First-principles data

vacuum-separated Hf₀.₅Zr₀.₅O₂ (001) slab containing 6 cation layers and constructed from the monoclinic structure (space group P21/c), Hf and Zr in alternate planes, 2×1 cell, bare, doped with 1 N for O and 1 F for O per 53 Å² cell, dopants in the outermost cation layer at the face with the lower vacuum level before doping by r2SCAN on r2SCAN+rVV10 geometries (remark: not checked against measurements) => solution energy of N taking up HF and NH₃ and giving off H₂O 0.975 eV per N, change in vacuum level difference upon doping (initially higher-E_vac face minus initially lower-E_vac face) 0.12 eV